compound & system & method & remark & result \\
\hline
amorphous Ga-Zn-O with Ga:Zn = 2:1 & O atom (bonded to 2 Ga and 1 Zn; 3.38 Å from the defect) at interstitial H (charge +1; as a hydroxyl; nearest metals Ga at 2.2 Å, Ga at 2.4 Å, Ga at 2.6 Å, Ga at 3.1 Å and Zn at 3.3 Å) & DFT-r2SCAN & such values missed their lab check; a learned potential made the glass & NQCC C_Q for ¹⁷O 6.38 MHz; electric field gradient asymmetry parameter 0.25 \\
a-In–Ga–Zn–O with cation ratio In:Ga:Zn = 1:4:1 & O atom (bonded to 1 In, 1 Ga and 1 Zn; 3.26 Å from the defect) at an O vacancy holding two H (charge +2; as one H on metal and a hydroxyl; the missing O was bonded to 1 In, 1 Ga and 1 Zn; nearest metals Ga at 2.1 Å, Zn at 2.2 Å, In at 2.7 Å, Ga at 2.8 Å and Zn at 3.1 Å) & HSE06 on r2SCAN geometries & such values missed their lab check; a learned potential made the glass & NQCC C_Q for ¹⁷O 5.24 MHz \\
amorphous In-Ga oxide (In:Ga = 2:1) & O atom (bonded to 2 In and 1 Ga; 3.48 Å from the defect) at an O vacancy holding one H (charge +1; as H on metal; the missing O was bonded to 2 In and 1 Ga; nearest metals Ga at 2.0 Å, In at 2.1 Å, In at 2.2 Å, In at 3.4 Å and In at 3.6 Å) & HSE06 on r2SCAN geometries & such values missed their lab check; a learned potential made the glass; includes a lasting rearrangement of the glass & NQCC C_Q for ¹⁷O 4.83 MHz \\
a-In–Ga–Zn–O with cation ratio In:Ga:Zn = 3:1:1 & O atom (bonded to 3 In and 1 Zn; 2.97 Å from the defect) at an O vacancy holding one H (charge +1; as H on metal; the missing O was bonded to 2 In, 1 Ga and 1 Zn; nearest metals Ga at 1.8 Å, Zn at 2.3 Å, In at 2.6 Å, In at 2.9 Å and In at 3.1 Å) & HSE06 on r2SCAN geometries & such values missed their lab check; a learned potential made the glass; the sign means little, as η is near 1 & NQCC C_Q for ¹⁷O 1.52 MHz \\
amorphous In-Zn-O with In:Zn = 1:2 & O atom (bonded to 4 Zn; 3.40 Å from the defect) at an O vacancy holding one H (charge +1; as H on metal; the missing O was bonded to 2 In and 2 Zn; nearest metals Zn at 1.9 Å, In at 2.1 Å, In at 2.2 Å, Zn at 2.7 Å and Zn at 3.4 Å) & HSE06 on r2SCAN geometries & such values missed their lab check; a learned potential made the glass; includes a lasting rearrangement of the glass & NQCC C_Q for ¹⁷O -3.45 MHz \\
a-In–Ga–Zn–O with cation ratio In:Ga:Zn = 1:2:1 & O atom (bonded to 1 In and 3 Zn; 3.27 Å from the defect) at an O vacancy holding two H (charge +2; as one H on metal and a hydroxyl; the missing O was bonded to 2 In, 1 Ga and 1 Zn; nearest metals Zn at 2.0 Å, In at 2.2 Å, In at 2.3 Å, Ga at 2.5 Å and In at 3.4 Å) & DFT-r2SCAN & such values missed their lab check; a learned potential made the glass & NQCC C_Q for ¹⁷O -2.37 MHz; electric field gradient asymmetry parameter 0.85 \\
non-crystalline InGaZnO$_4$ formed by cooling at 3 kelvin per picosecond & O atom (bonded to 1 In, 1 Ga and 1 Zn at 1.82 to 2.15 Å), defect-free, melt-quenched sample 6 & HSE06 on r2SCAN geometries & such values missed their lab check; a learned potential made the glass & NQCC C_Q for ¹⁷O 3.55 MHz \\
amorphous Ga-Zn-O with Ga:Zn = 1:5 & O atom (bonded to 3 Zn; 2.86 Å from the defect) at interstitial H (charge +1; as a hydroxyl; nearest metals Ga at 2.5 Å, Zn at 2.6 Å, Zn at 2.9 Å, Zn at 2.9 Å and Zn at 3.0 Å) & HSE06 on r2SCAN geometries & such values missed their lab check; a learned potential made the glass & NQCC C_Q for ¹⁷O 4.17 MHz \\
amorphous Ga-Zn-O with Ga:Zn = 1:1 & O atom (bonded to 1 Ga and 2 Zn; 3.26 Å from the defect) at an O vacancy holding one H (charge -1; as H on metal; the missing O was bonded to 1 Ga and 3 Zn; nearest metals Zn at 1.7 Å, Ga at 1.7 Å, Zn at 1.8 Å, Zn at 2.1 Å and Zn at 3.7 Å) & DFT-r2SCAN & such values missed their lab check; a learned potential made the glass; it may ionize in a larger cell; metals trap two of the electrons & NQCC C_Q for ¹⁷O 2.25 MHz; electric field gradient asymmetry parameter 0.67 \\
amorphous Ga-Zn-O with Ga:Zn = 5:1 & O atom (bonded to 3 Ga; 3.83 Å from the defect) at an O vacancy (charge +2; the missing O was bonded to 3 Ga; nearest metals Ga at 2.0 Å, Ga at 2.1 Å, Ga at 2.7 Å, Ga at 2.7 Å and Zn at 3.2 Å) & LAK on r2SCAN geometries & such values missed their lab check; a learned potential made the glass & NQCC C_Q for ¹⁷O 4.27 MHz \\
a-In–Ga–Zn–O with cation ratio In:Ga:Zn = 3:2:1 & O atom (bonded to 3 In and 1 Zn; 3.02 Å from the defect) at an O vacancy (charge +2; the missing O was bonded to 1 In and 2 Ga; nearest metals Ga at 1.9 Å, Ga at 2.1 Å, In at 2.1 Å, In at 3.3 Å and Ga at 3.5 Å) & LAK on r2SCAN geometries & such values missed their lab check; a learned potential made the glass; includes a lasting rearrangement of the glass & NQCC C_Q for ¹⁷O 3.31 MHz \\
amorphous In-Ga-O with In:Ga = 3:1 & O atom (bonded to 4 In; 3.34 Å from the defect) at an O vacancy (charge +2; the missing O was bonded to 3 In and 1 Ga; nearest metals In at 2.1 Å, Ga at 2.4 Å, In at 2.5 Å, In at 2.7 Å and Ga at 3.3 Å) & LAK on r2SCAN geometries & such values missed their lab check; a learned potential made the glass & NQCC C_Q for ¹⁷O -2.18 MHz \\
a-In–Ga–Zn–O with cation ratio In:Ga:Zn = 2:1:3 & O atom (bonded to 2 In and 2 Zn; 2.78 Å from the defect) at an O vacancy holding one H (charge +1; as H on metal; the missing O was bonded to 2 In and 1 Ga; nearest metals In at 2.1 Å, In at 2.3 Å, Ga at 2.7 Å, Zn at 3.0 Å and Ga at 3.2 Å) & DFT-r2SCAN & such values missed their lab check; a learned potential made the glass; includes a lasting rearrangement of the glass & NQCC C_Q for ¹⁷O 3.29 MHz; electric field gradient asymmetry parameter 0.40 \\
amorphous In-Zn-O with In:Zn = 2:1 & O atom (bonded to 3 In and 1 Zn; 3.75 Å from the defect) at an O vacancy (charge +2; the missing O was bonded to 4 In; nearest metals In at 2.4 Å, In at 2.4 Å, In at 2.7 Å, In at 2.9 Å and Zn at 3.6 Å) & DFT-r2SCAN & such values missed their lab check; a learned potential made the glass & NQCC C_Q for ¹⁷O 3.22 MHz; electric field gradient asymmetry parameter 0.86 \\
a-In–Ga–Zn–O with cation ratio In:Ga:Zn = 4:1:1 & O atom (bonded to 2 In and 1 Ga; 2.30 Å from the defect) at interstitial H (charge +1; as a hydroxyl; nearest metals Ga at 2.3 Å, Ga at 2.6 Å, In at 2.7 Å, Zn at 3.2 Å and In at 3.2 Å) & LAK on r2SCAN geometries & such values missed their lab check; a learned potential made the glass & NQCC C_Q for ¹⁷O 4.78 MHz \\
a-In–Ga–Zn–O with cation ratio In:Ga:Zn = 2:1:2 & O atom (bonded to 1 In, 1 Ga and 1 Zn; 2.98 Å from the defect) at interstitial H (charge -1; as a hydroxyl; nearest metals In at 2.6 Å, In at 2.7 Å, Ga at 2.7 Å, In at 2.8 Å and In at 3.0 Å) & LAK on r2SCAN geometries & such values missed their lab check; a learned potential made the glass; it may ionize in a larger cell; metals trap two of the electrons, and in HSE06 such forms are almost never as stable as charge +1; includes a lasting rearrangement of the glass; the sign means little, as η is near 1 & NQCC C_Q for ¹⁷O 2.83 MHz \\